Calculated properties

According to GGA-PBEsol, Co2Ni3 (I4/mmm) has a maximum local moment m_max of 1.71 Bohr magnetons, a magnetization of 1.18 T, an absolute value of the spin polarization at EF of 67 % and a ferromagnetic stabilization energy relative to the lowest competing magnetic order of 19 meV per magnetic atom. As measured, Ni0.6Co0.4 (alloy, fcc, Fm-3m) has a saturation magnetisation of 1.16 T.
At the r²SCAN level, Mo2VTi2 (#166) (remark: the magnetic order is undecided) shows a maximum local moment m_max of 0.31 Bohr magnetons, a magnetization of 0.09 T, an absolute value of the spin polarization at EF of 0.00 % and a ferromagnetic stabilization energy relative to the lowest competing magnetic order of -3 meV per magnetic atom.
At the r²SCAN level, TcCs2F6 (#164) shows a maximum local moment m_max of 1.73 Bohr magnetons, a magnetization of 0.00 T and a ferromagnetic stabilization energy relative to the lowest competing magnetic order of -1 meV per magnetic atom.
At the r²SCAN level, Ce5N4F (#12) shows a maximum local moment m_max of 0.74 Bohr magnetons, a magnetization of 0.00 T and an absolute value of the spin polarization at EF of 0.00 %.
At the r²SCAN level, GaY (#63) shows a maximum local moment m_max of 0.10 Bohr magnetons, a magnetization of 0.06 T and an absolute value of the spin polarization at EF of 42 %.
According to r²SCAN, RuMg3O6 (#148) has a maximum local moment m_max of 1.25 Bohr magnetons, a magnetization of 0.22 T, an absolute value of the spin polarization at EF of 100 % and a ferromagnetic stabilization energy relative to the lowest competing magnetic order of 43 meV per magnetic atom.
At the r2SCAN+U level, SnMnZnO4 (#91) shows a maximum local moment m_max of 4.18 Bohr magnetons, a magnetization of 0.00 T and a ferromagnetic stabilization energy relative to the lowest competing magnetic order of -34 meV per magnetic atom.
According to r²SCAN, Zr6CN2 (#162) (remark: the magnetic order is undecided) has a maximum local moment m_max of 0.10 Bohr magnetons, a magnetization of 0.16 T and an absolute value of the spin polarization at EF of 8 %.
According to r2SCAN+rVV10, PdNi2S4 (#74) has a maximum local moment m_max of 0.68 Bohr magnetons, a magnetization of 0.01 T and an absolute value of the spin polarization at EF of 63 %.
According to HSEsol, Mn2HgCuO6 (#12) has a maximum local moment m_max of 2.53 Bohr magnetons, a magnetization of 0.00 T and a ferromagnetic stabilization energy relative to the lowest competing magnetic order of -53 meV per magnetic atom.
At the r2SCAN+rVV10 level, Co2KN2 (#140) shows a maximum local moment m_max of 1.05 Bohr magnetons, a magnetization of 0.00 T and an absolute value of the spin polarization at EF of 0.00 %.
At the OFR2 level, MnCrAs2 (#31) shows a maximum local moment m_max of 3.12 Bohr magnetons, a magnetization of 0.19 T, an absolute value of the spin polarization at EF of 61 % and a ferromagnetic stabilization energy relative to the lowest competing magnetic order of -35 meV per magnetic atom.
According to r²SCAN, Mg4Nd3Ge (#140) (remark: 4f moments left out; the magnetic order is undecided) has a maximum local moment m_max of 0.16 Bohr magnetons, a magnetization of 0.07 T and an absolute value of the spin polarization at EF of 7 %.
According to r2SCAN+U, VMn2O5 (#62) has a maximum local moment m_max of 4.17 Bohr magnetons, a magnetization of 0.47 T and a ferromagnetic stabilization energy relative to the lowest competing magnetic order of -6 meV per magnetic atom.
At the r2SCAN+U level, clinopyroxene MnCaSi2O6 shows a maximum local moment m_max of 4.22 Bohr magnetons, a magnetization of 0.00 T and a ferromagnetic stabilization energy relative to the lowest competing magnetic order of -8.6 meV per magnetic atom.
According to r²SCAN, MoLi5O5 (#12) has a maximum local moment m_max of 0.52 Bohr magnetons, a magnetization of 0.00 T, an absolute value of the spin polarization at EF of 0.00 % and a ferromagnetic stabilization energy relative to the lowest competing magnetic order of -7 meV per magnetic atom.
According to r²SCAN, V4O9 (#62) has a maximum local moment m_max of 0.59 Bohr magnetons, a magnetization of 0.16 T, an absolute value of the spin polarization at EF of 100 % and a ferromagnetic stabilization energy relative to the lowest competing magnetic order of 4 meV per magnetic atom.
According to r²SCAN, Mn2PrSr3O8 (#38) (remark: 4f moments left out; the magnetic order is undecided) has a maximum local moment m_max of 2.97 Bohr magnetons, a magnetization of 0.45 T, an absolute value of the spin polarization at EF of 100 % and a ferromagnetic stabilization energy relative to the lowest competing magnetic order of 1 meV per magnetic atom.
According to GGA-PBEsol, Y2Ge (#189) (remark: the magnetic order is undecided) has a maximum local moment m_max of 0.16 Bohr magnetons, a magnetization of 0.00 T, an absolute value of the spin polarization at EF of 0.00 % and a ferromagnetic stabilization energy relative to the lowest competing magnetic order of -1 meV per magnetic atom.
According to r2SCAN+U, Ca6AlCr3Si6O24 (C2/c) has a maximum local moment m_max of 2.45 Bohr magnetons, a magnetization of 0.08 T and a ferromagnetic stabilization energy relative to the lowest competing magnetic order of -1 meV per magnetic atom.
At the r2SCAN+U+rVV10 level, NaCuSO4F (#15) shows a maximum local moment m_max of 0.77 Bohr magnetons, a magnetization of 0.00 T and a ferromagnetic stabilization energy relative to the lowest competing magnetic order of -16 meV per magnetic atom.
At the r²SCAN level, RuPb2CaO6 (#148) shows a maximum local moment m_max of 1.20 Bohr magnetons, a magnetization of 0.17 T, an absolute value of the spin polarization at EF of 100 % and a ferromagnetic stabilization energy relative to the lowest competing magnetic order of 16 meV per magnetic atom.
According to r²SCAN, Mn3Ge2 (#166) has a maximum local moment m_max of 3.21 Bohr magnetons, a magnetization of 0.00 T, an absolute value of the spin polarization at EF of 0.00 % and a ferromagnetic stabilization energy relative to the lowest competing magnetic order of -96 meV per magnetic atom.
At the r2SCAN+U level, CaTi2O4 (Cmcm) shows a maximum local moment m_max of 0.64 Bohr magnetons, a magnetization of 0.00 T and a ferromagnetic stabilization energy relative to the lowest competing magnetic order of -112 meV per magnetic atom.